Calculated properties

| compound | space group | case | method | remark | result |
|---|---|---|---|---|---|
| Zn0.67Mg0.33O:S (wurtzite, 4.17% of anion sites substituted) | - | no applied stress, one SQS realization with cell contents Zn32Mg16O46S2, uniformly poled (one domain) | GGA-PBEsol | the same calculation in r2SCAN+rVV10 missed its lab check | piezoelectric coefficient d33 15.0 pm/V; piezoelectric coefficient d31 -6.9 pm/V; piezoelectric coefficient d15 -11.3 pm/V; effective piezoelectric coefficient d33,f of a clamped film along c 7.55 pm/V |
| trigonal yttrium oxyfluoride | - | interstitial C | DD-RSH-CAM | a further charge may be stable; a lower state may be missing; this method missed its lab check | highest stable charge state 4 e; lowest stable defect charge state 0.00 e |
| Si3N4 (silicon nitride) | P63/m | β-Si3N4-type lattice, equal triaxial tensile stresses | r²SCAN | - | volumetric strain at 12% mean normal strain 40.5 %; volumetric strain at 13% mean normal strain 44.3 %; volumetric strain at 13.5% mean normal strain 46.2 % |
| gaseous Al(allyl) | - | name: (allyl)aluminium | CCSD(T)//ωB97X-D3(BJ) | not checked against measurements | vertical ionization energy 8.15 eV; adiabatic ionisation potential (AIP) for forming the rearranged cation 7.67 eV |